Crystal, Symmetry, System, Functional, Average Fermi velocity [10⁵ m/s], Largest local magnetic moment (spin contribution) [μB], Energy relative to the unstrained structure [meV/atom], Stress along the uniaxial loading direction (positive for tension) [GPa]
LaErPAs, "R3m, rhombohedral", "+1.5% strain along the [0001] axis, no transverse cell relaxation", DFT-PBE, 1.200, 2.722, 1.978, 1.558